DFT results

Compound	Case	Functional	Remark	Energy relative to AbBcBbA BcCaCcB stacking [meV per unit cell]	Interlayer spacing between the facing atomic planes [Å]	Electrostatic potential step (vacuum above minus below) [mV]	Interlayer shear mode of rigid layers [cm-1]	Interlayer breathing mode of rigid layers [cm-1]
bilayer of WSiGeN4 (N-Ge-N-W-N-Si-N from the bottom) on MoSi2N4 in AbBcBbA CaAbAaC stacking	stacking written from the bottom layer up, anion sites capitalized, lattice mismatch fully accommodated by strain	DFT-LDA	not checked against measurements	5.44	2.951	449.0	14.6	25.4